Computed values

Crystal  Symmetry  System  Functional  Remark  Result  measured
In4PSb3  P3m1, no. 156  -  DFT-PBEsol  without LO-TO splitting  ω_max(Γ) 291 cm⁻¹  -
Pb3HgS3Se  Pmmm, no. 47  -  DFT-r2SCAN  -  mass per unit volume 7.983 g/cm3; average nearest-neighbor distance ⟨dNN⟩ 2.927 Å; a-axis lattice constant 4.203 Å; b-axis length 5.904 Å; lattice parameter c 8.359 Å; mean distance between the mercury site and the 6 closest atoms 2.913 Å  -
CeCoSi3  Fmm2  -  DFT (LDA)  -  electronic DOS in a window of about ±0.4 eV centered on the Fermi energy 1.478 states/eV per atom  -
AgPtMg2  Fm-3m, no. 225  -  DFT-r2SCAN  -  bulk modulus 101 GPa  -
TaFeO4  I-4m2, no. 119  -3.6% biaxial strain in the (001) plane  DFT-HSE06  -  max. Γ phonon freq. (computed cell) 1033 cm⁻¹; energy relative to the unstrained structure 32.67 meV atom⁻¹; direction-averaged in-plane stress σip (positive for tension) -11.54 GPa  -
NbTiSb  I4mm, no. 107  -  MACE-MPA-0 (machine-learned potential)  without LO-TO splitting  ω_max(Γ) 212 cm⁻¹  -
Cs2GeCl5I  I4mm, no. 107  -0.75% biaxial strain in the (110) plane  BEEF-vdW  -  theoretical minimum vertical band gap 1.042 eV  -
Hf2GeN  P6_3/mmc, no. 194  +2.4% biaxial strain in the (0001) plane  DFT-HSE06  without LO-TO splitting  ω_max(Γ) 511 cm⁻¹  -
BiInO2  P6_3/mmc, no. 194  -  BEEF-vdW  -  V/N 18 Å^3/atom  -
CuCo2Ti2  Immm, no. 71  on the lattice of Ti2Co2Al  DFT-r2SCAN  -  wavenumber of the lowest-lying optical phonon at the Brillouin zone centre (negative if imaginary) 97.93 cm⁻¹  -
Cu2SiS3  Cmc2_1, no. 36  +2% uniaxial strain along [100], other dimensions held  DFT-r2SCAN  -  theoretical VBM–CBM gap 1.6 eV  unstrained Cu2SiS3 (phase not stated): band gap 2.56 eV
Cs2K2BeBi2  R-3m  -  DFT-r2SCAN  -  V/N 48 Å^3/atom  -
Zn6SSe2Te3  Pm  -  DFT (LDA)  -  ΔHf -0.4 eV/atom  -
Cd2Li2Na2Se3S  C2, no. 5  -  r2SCAN+D3(BJ)  -  average electron effective mass 0.19 m0  -
STe2  Fmmm  -  DFT (LDA)  -  bulk modulus 60 GPa  -
Si4C3Ge  I-42m, no. 121  +1.6% uniaxial strain along [001]  DFT-r2SCAN  -  theoretical minimum vertical band gap 0.441 eV  -